DFT results

We ran LDA on a sheet of RuTlOCl4 and found that its density of states within about 0.4 eV of the Fermi energy is 0.475 states/eV per atom.
When Te4Bi3AsCl4 (Cm) is calculated with rVV10, the directionally averaged hole effective mass (harmonic mean) is 0.583 m_e and the enthalpy of mixing ΔH_mix from the P63mc end members TeAsCl and TeBiCl is 7.294 meV atom⁻¹.
We ran HSE06 on the (101) surface of Tl2SeBr6 (I4/m, tetragonal) (d_slab = 11.8 Å) and found that its ionization energy is 7.18 eV.
We ran PBEsol on a (001) film of Cr2TeO6 (about 9 Å thick, with S for the outermost O) and found that its electron affinity (EA) is 5.34 eV.
When Co4NiPd3 (P-6m2) is calculated with EAM (force field), the Debye temperature from elastic constants is 326.6 K.
We ran HSE06 on bismuth orthotantalate (BiTaO4) (Cm, monoclinic) and found that its a-axis length is 11.82 Å, its lattice parameter b is 3.921 Å, its length of lattice vector c is 3.977 Å, its ρ is 8.210 g/cm³, its average nearest-neighbor distance is 1.959 Å and its interaxial angle β in the conventional cell is 94.79 degrees. When BiTaO4 (phase not stated) is measured, the density is 9.149 g/cm³ (from XRD lattice parameters).
We ran HSE06@PBE on a neutral Si-on-Sn antisite defect (SiSn) (next to 2 Ge and 2 Si) in ordered Si0.5Ge0.3Sn0.2 (Cm, monoclinic) (30-site supercell) and found that its calculated largest spacing between adjacent energy levels near the Fermi level is 0.706 eV and its calculated energy gap between occupied and unoccupied states is 0.706 eV.
We ran HSE06 on a neutral S vacancy in a sheet of Hf2TiS6 (36-atom cell) and found that its ionization energy is 6.16 eV.